Calculated properties

## Ag3RhCo6 in P3m1
MACE-MPA-0 (machine-learned potential) results
elastic constant C44: 40.56 GPa
polycrystalline Poisson's ratio ν (Hill average): 0.328
longitudinal wave speed cL in a polycrystal: 4.916 km/s
transverse acoustic velocity vT in polycrystalline form: 2.488 km/s
Debye temperature derived from elastic moduli: 348.0 K